Computed values

compound & case & theory & length of the new Si-H bond in the product [Å] \\
\hline
Si(111) covered by 1 ML H (one per top Si atom) & etch step (*Si)GeI3 + HF(g) → *SiH + GeI3F(g) (HF breaking the last Ge-Si back bond), lateral cell area of 1.15 nm² & r²SCAN+rVV10 & 1.50 \\